DFT results

| compound | symmetry | case | functional | remark | result |
|---|---|---|---|---|---|
| the reaction CH2C(CH)O* → CH2CO* + CH* on Ni(111) | - | - | harmonic transition-state theory on optB88-vdW//rev-vdW-DF2 | the same calculation in rev-vdW-DF2 missed its lab check on barriers | log₁₀ of the forward rate constant k_f (s⁻¹) at 200 °C 7.9; log₁₀ of the forward rate constant k_f (s⁻¹) at 300 °C 8.9; log₁₀ of the forward rate constant k_f (s⁻¹) at 400 °C 9.6; common logarithm of the rate constant of the back reaction in s⁻¹ per site, at 300 °C and unit coverages 6.5 |
| InGaZnO₄ (amorphous) | - | O atom (neighbours Ga at 1.83 Å (which has 4 O), Zn at 1.95 Å (4 O), In at 2.06 Å (5 O); 2.53 Å from the defect) at an O vacancy (charge 0; the missing O was bonded to 1 In and 2 Zn; nearest metals Zn at 1.9 Å, In at 1.9 Å, Zn at 2.3 Å, Ga at 2.8 Å and Ga at 3.0 Å) | DFT-r2SCAN | not checked against measurements; a learned potential made the glass; with the core hole its sign may differ | ΔE_B(O 1s, initial state) with respect to the pristine-film O average 0.24 eV; initial-state O 1s core-level binding energy shift relative to the same atom in the defect-free structure 0.28 eV |
| amorphous SiO2 with 4.1 OH per nm² | - | RuO4 adsorbed on a full inhibitor layer of trimethoxy(phenyl)silane (bound by SiPh(OMe)3 + H* → SiC8H11O2* + CH4O; 2.1 per nm²), 1.45 nm² cell | optB88-vdW//r2SCAN+rVV10 | not checked against measurements; one patch of a glass that a learned potential made; the slab has a lower form | adsorption energy for molecular (undissociated) adsorption, negative if favorable -0.59 eV |
| theta-Al2O3 | C2/m | vacancy of Al, charge 0, spin 3/2, on the Al site with 4 O at a mean 1.77 Å, about C2 symmetry | PBEsol on HSE06 geometries | the ground state is unsure | summed spin population Σρ(Al) -0.03 electrons; summed spin population Σρ(O) 3.03 electrons |
| HfN in the amorphous state | - | simulated melt quench, clamped nuclei | PBEsol + Kubo-Greenwood | the same calculation in r2SCAN missed its lab check on glasses; the true value may be far higher, owing to localization; a learned potential made the glass | residual resistivity ρ_0 390 micro-ohm cm |
| H atom adsorbed on the clean Ru(10-10) surface | - | coverage of 1.09 nm⁻² | RPBE | - | closest bonding distance of adsorbate H to surface Ru 1.87 Å |
| AlN(10-10), with one F on each top Al and one H on each top N | - | recoil ejection of NH from the surface, kick along the outward normal to the group NH as a whole, which has 3 N-Al bonds to the surface and whose N lies 1.60 Å below the highest atom, 0.93 nm² cell at 0 K | r2SCAN molecular dynamics | not checked against measurements | estimated asymptotic outward kinetic energy of NH for an initial recoil energy of 11.63 eV 1.59 eV |
| amorphous-phase HfF₄ | - | reaction Hf(hfac)3* + F* → Hf vacancy + HfF(hfac)3(g) at a top Hf atom (originally bonded to 6 F), periodic surface cell, 1.39 nm² in area | r2SCAN+rVV10 | not checked against measurements; a state may be metastable; crowded by its periodic images; includes a rearrangement of the surface; one site of one small amorphous model | ΔE_des of the etch product 2.62 eV |
| pristine Cr₂O₃(01-12) surface | - | reaction Cr* + TiCl4(g) → [1 Ti in Cr's place, with 1 Cl adsorbed]* + CrCl3(g) at a top Cr atom (originally bonded to 5 O), periodic surface cell, 1.32 nm² in area | HSE06-D3(BJ)//r2SCAN+rVV10 | not checked against measurements | reaction energy for the conversion step -0.32 eV |
| non-crystalline TiO₂ with 4.1 surface OH groups per square nanometer | - | pyridine adsorbed, 1.46 nm² of surface per supercell | transition-state theory on ωB97M-V//r2SCAN+rVV10 | not checked against measurements; one patch of a glass that a learned potential made | Arrhenius E_a for molecular desorption at 250 °C 1.27 eV; log10 of the first-order rate constant for molecular desorption in s⁻¹ at 150 °C 1.9; log10 of the first-order rate constant for molecular desorption in s⁻¹ at 250 °C 4.8; log10 of the first-order rate constant for molecular desorption in s⁻¹ at 350 °C 6.8; log10 of the first-order rate constant for molecular desorption in s⁻¹ at 450 °C 8.2 |
| gaseous WO2I2 | - | name: diiododioxotungsten | ωB97M-V//ωB97X-D3(BJ) | not checked against measurements | vertical ionization energy 10.14 eV; IP_ad 10.14 eV; EA (adiabatic) 2.65 eV |
| gaseous RuH2(PF3)4⁻ | - | doublet, anion of: dihydridotetrakis(trifluorophosphine)ruthenium | ωB97X-D3(BJ) | - | centre-to-ligand Ru–H distance 1.628 Å; shortest Ru–P bond length (central atom to ligand) 2.165 Å; maximum centre-to-ligand Ru–P distance 2.344 Å; H-Ru-H bond angle 81 deg; smallest H–Ru–P bond angle 81 deg; largest H–Ru–P bond angle 170 deg |
| wurtzite GaN | - | (0001) film at +1% biaxial strain, lowest unconstrained path found for polarization reversal in 48 formula units | DFT-PBEsol | not checked against measurements | ΔE_sw (switching barrier) 113.9 meV per formula unit |
| He–Re pair (neutral atoms, isolated) | - | pair energy minus the sum of the isolated-atom energies, lowest state found | scalar-relativistic ωB97M-V | not checked against measurements | pair potential V(r) at r = 0.35 Å 681.8 eV; pair potential V(r) at r = 0.4 Å 482.5 eV; pair potential V(r) at r = 0.45 Å 348.2 eV; pair potential V(r) at r = 0.5 Å 255.2 eV |
| rutile TiO₂ with 2 Ti replaced by Sc and 1 oxygen vacancy in a supercell of 8 formula units | - | lowest arrangement found, (110) film clamped to the lattice of RuO2, space group Imm2, the ideal rutile cell's axes a ≤ b | DFT-PBEsol | not checked against measurements; for one orientation of the dopants; undoped rutile TiO2 comes out much too soft; includes local shifts around the defects | mean Ti polar displacement ⟨u_a⟩ 0.079 Å; average Ti polar off-centering along b 0.079 Å; average Ti polar off-centering along c 0.000 Å; P_ionic from formal oxidation states 12.9 μC cm⁻² |
| gas-phase ion-pair dissociation e⁻ + CF₃OCHF₂ → CF₃OCHF⁺ + F⁻ + e⁻ | - | parent molecule: difluoromethyl trifluoromethyl ether | r2SCAN-D4//ωB97X-D3(BJ) | not checked against measurements | thermodynamic threshold energy at 0 K 9.76 eV |
| slab model of the monoclinic HfO₂ (001) surface (P21/c, free-standing, 6 cation layers) | - | 2×1 in-plane supercell, unpassivated | one-shot HSE06 on r2SCAN+rVV10 orbitals and geometries | not checked against measurements; the k-mesh can miss a band edge | E_vac − E_VBM averaged over both surfaces 8.17 eV; EA (average of both surfaces) 2.78 eV; theoretical E_g (counting any surface states) 5.39 eV |
| a-MoO₃ with 4.1 OH/nm² (Mo native oxide model) | - | reaction O-H* + Ru(tmm)(CO)3 → O-Ru(CO)3(tmm·H)* (Ru(tmm)(CO)3 = tricarbonyl(trimethylenemethane)ruthenium) at a full inhibitor layer of (dimethylamino)trimethylsilane (bound by SiMe3(NMe2) + H* → SiC3H9* + C2H7N; 2.7 per nm²), less one molecule per cell,, 1.46 nm² surface unit cell, gas-phase pressure of 10 Pa | transition-state theory on HSE06-D3(BJ)//r2SCAN+rVV10 | not checked against measurements; from a constrained structure, not a true saddle; one patch of a glass that a learned potential made; with estimated vibrations | log10(k_−1/s⁻¹) for the reverse step at 250 °C 6.1 |
| the aqueous cleavage of the Si-O bond of Si(OH)3-OSi(OH)3 (a cluster model of SiO2) by F⁻ | - | no further explicit waters, etchant at 1 mol/L, associative path | ωB97M-V/SMD//B3LYP-D4 | this method missed its lab check; with so few waters the separated reactants lie too high, so the etchant seems too reactive | gas-phase electronic energy term in the Gibbs free energy barrier ΔG‡ at 25 °C 14.1 kJ/mol; solvation part of ΔG_act (continuum model, T = 25 °C) 22.2 kJ/mol; ΔZPVE term in ΔG‡ (25 °C) 2.9 kJ/mol; ΔH_therm contribution to ΔG‡(25 °C) -1.4 kJ/mol; −TΔS contribution to ΔG‡ at 25 °C 2.0 kJ/mol |
| XeF2 adsorbed on bare NiAl(110) | - | coverage 1.08 per nm², reacted: split into Xe (unbound) and 2 × F (on Al), 2 Xe-F bonds opened | rev-vdW-DF2 | - | closest bonding distance of adsorbate F to surface Al 1.89 Å |
| crystalline Si(001) with a nitrided SiO₂ overlayer | - | added F atom (bonded to 1 Si at 1.58 Å; 5.1 Å into the amorphous SiO2 from the interface) at a Si dangling bond (backed by three O) with added F (charge 0; 5.6 Å into the amorphous SiO2 from the interface) in a stack | r2SCAN ΔSCF on HSE06 geometries | atoms' shifts narrowly missed their lab check; one small model of the interface | XPS binding energy of F 1s from the silicon valence-band edge, calibrated to a single measured peak 686.67 eV |
| tetragonal Li₂CuSn₂ | I4₁/amd, No. 141 | r²SCAN geometry | PBEsol + Boltzmann transport with a constant mean free path | the same calculation in r2SCAN missed its lab check | ordinary low-field Hall coefficient R_H for B ∥ a at 295 K (negative for electrons) 6.41 ×10⁻¹⁰ m³/C; low-field ordinary Hall coefficient R_H at 295 K for B ∥ c 2.06 ×10⁻¹⁰ m³/C; directionally averaged low-field Hall coefficient R_0 at T = 295 K 4.96 ×10⁻¹⁰ m³/C |
| non-polar orthorhombic (Pbcn) HfO2 with Ni on 6.25% of the cation sites and compensating vacancies on 3.12% of the O sites | - | stress-free, one quasi-random Hf30Ni2O62 cell | HSE06 on r2SCAN+rVV10 geometries | not checked against measurements | theoretical E_g (counting any defect levels) 4.36 eV |
| clean Si(001)-(2×1) with one P substituted at the closest like top-layer site that is not bonded to the reaction site | - | reaction GeH4(g) → GeH3* + H* (dissociative adsorption) at the two atoms of one dimer (bare Si and bare Si), slab model with a 2.36 nm² lateral cell | rev-vdW-DF2//r2SCAN+rVV10 | r2SCAN+rVV10 missed its lab check on barriers | E_a (relative to the adsorbed state) 0.35 eV; energy of the transition state above the separated reactants -0.01 eV; reverse activation energy 2.22 eV |
| tetragonal CuAl₂ | I4/mcm, No. 140 | H-O interstitial pair, θ-phase structure, supercell of 96 sites, pair separation 2.90 Å, no shared host neighbors, H with 2 Al neighbors, O with 4 Al neighbors | DFT-r2SCAN | - | change in relaxation volume upon pair formation -1.5 Å³; largest displacement among the host lattice atoms 0.30 Å; net Bader charge of hydrogen -0.93 e; nearest H–Al separation 1.70 Å; net Bader charge of oxygen -1.81 e; nearest O–Al separation 1.93 Å |
| Ir(111), with a quarter layer of O in fcc hollows (2×2) | - | O atom (bonded to C; O-C 1.20 Å) of intact adsorbed CoCp(CO)2, coverage 0.98 per nm² | r2SCAN ΔSCF on r2SCAN+rVV10 geometries | not checked against measurements; partly dissociated, with a bond stretched by over 18%; at best metastable, as a reacted form is lower; a bond of the surface opens | core-level O 1s binding-energy shift (relative to O bonded to C in gaseous CoCp(CO)2, after adding the adsorbate-free surface's work function) -3.46 eV; initial-state part of the O 1s shift (relative to O bonded to C in gaseous CoCp(CO)2, after adding the adsorbate-free surface's work function) -1.02 eV; final-state (screening) part of the O 1s shift (relative to O bonded to C in gaseous CoCp(CO)2, after adding the adsorbate-free surface's work function) -2.44 eV |
| the gas-phase reaction GaI → Ga + I | - | - | ωB97M-V//PBE0-D3(BJ) | not checked against measurements; spin-orbit coupling is treated only roughly | bond dissociation enthalpy (BDE) at 298 K 318.1 kJ/mol; Gibbs energy change on reaction at 298 K and 1 bar 291 kJ/mol; Gibbs energy change on reaction at 500 K and 1 bar 273 kJ/mol; Gibbs energy change on reaction at 700 K and 1 bar 253 kJ/mol |
| one Sb atom on free-standing monolayer h-BN with a single N vacancy | - | - | HSE06+rVV10 on r2SCAN+rVV10 geometries | the same calculation in r2SCAN+rVV10 missed its lab check | E_bind at the most favourable binding site, free-atom reference, positive when bound 4.55 eV; transition-state energy for penetration relative to the free atom 1.90 eV; lowest-energy-site energy with respect to an adatom on the pristine monolayer -4.38 eV; energy of the penetration transition state referenced to the adatom on the pristine sheet 2.07 eV |
| [Ga(C₂H₄NO₂)(OH)(H₂O)₃]+ (solvent: water) | - | octahedral, singlet, ligand bound by 1 amine N and 1 carboxyl O; ligand, in any protonation state: glycinate | ωB97M-V/SMD//B3LYP-D4 with no outer waters | - | Ga IAO atomic charge 1.32 e; intrinsic atomic orbital charge on the glycinate ligand -0.39 e; average H2O ligand charge (IAO) 0.21 e; intrinsic atomic orbital (IAO) charge of the hydroxo ligand -0.56 e; IAO charge on the most positive H 0.445 e |
| gas-phase dissociative electron attachment e⁻ + 1-C4H8 → allyl⁻ + CH3 | - | parent molecule: 1-butene, allyl: allyl radical | PBE0-D3(BJ)//ωB97X-D3(BJ) | not checked against measurements | thermodynamic threshold energy at 0 K 2.64 eV |
| the gas-phase dissociation ZnHMe → ZnMe + H | - | - | CCSD(T)//ωB97X-D3(BJ) | not checked against measurements | bond strength (BDE, 0 K) 3.41 eV |
| cubic C | Fd-3m, No. 227 | substitutional nickel (Ni_C), most stable geometry for each charge state | DD-r2SCAN | the spin is unsure | lowest principal elastic dipole moment at charge 0 (positive sign: defect expands the lattice) 14.4 eV; median of the three elastic dipole tensor eigenvalues for the defect with charge 0 (positive when the crystal tends to expand) 28.5 eV; largest principal value of the elastic dipole tensor in charge state 0 (positive for lattice expansion) 28.5 eV |